DFT (r2SCAN) run on zinc-blende Si₀.₅Ge₀.₅, complex of an interstitial H atom and an interstitial F atom, an ordered alloy, charge 0, C3v symmetry, local vibrational mode: the 2nd highest of 5, mainly a stretch of Si-F finished: harmonic frequency = 611 1/cm, vibrational wavenumber in the harmonic approximation using a cell with 64 sites and a single k point = 612 1/cm, harmonic LVM frequency ω with one ³⁰Si instead of ²⁸Si at a distance of 1.70 Å from the defect F atom = 603 1/cm
rev-vdW-DF2 run on the reaction WH2(Cp)* → WH2* + (Cp)* on W(110) (remark: this method missed its lab check; DFT didn't follow the whole path) finished: E_TS − E_IS, with the adsorbed reactant as initial state = 1.43 eV
RPBE run on Σ3 (771)/(113)[11̄0] ATGB in fcc Ag (remark: not checked against measurements) finished: separation work = 1.13 J m⁻²
ωB97M-V//ωB97X-D3(BJ) run on dissociative ionization of gaseous TaF₃Cl₂ into TaF₃Cl + Cl⁺ + 2 e⁻ by electron impact (remark: not checked against measurements) finished: minimum energy thermochemically required for the reaction at 0 K = 17.10 eV